DFT results

1. a-In-Sc-O (In:Sc = 5:1) containing an H_i defect, mean over sites: r²SCAN (remark: a learned potential made the glass; probably too shallow; leaves out levels buried in the valence band, so may be too shallow) filled Kohn-Sham level of H relative to the conduction band minimum (charge -1) -1.26 eV
2. interstitial H in a non-crystalline In-Sn-Zn mixed oxide (In:Sn:Zn = 4:1:1 by moles of metal), mean over sites: HSE06 (relaxed in HSE06) (remark: a learned potential made the glass; probably too shallow; leaves out levels buried in the valence band, so may be too shallow) filled Kohn-Sham level of H relative to the conduction band minimum (charge -1) -1.50 eV